Calculated properties

tetragonal SrTiO3 (I4/mcm), Tc on Ti's site, charge +2, spin 1/2, about C1 symmetry, nucleus: Sr with 12 O at 2.65 to 2.87 Å, 3.42 Å from the atom with the most spin
functional: PBEsol on HSE06 geometries
remark: some of the distortion may be the host's own; the isotropic part lacks core polarization
isotropic ⁸⁷Sr hyperfine coupling constant: -1.03 MHz
axial hyperfine constant b(⁸⁷Sr) (with A∥ = a + 2b): -0.18 MHz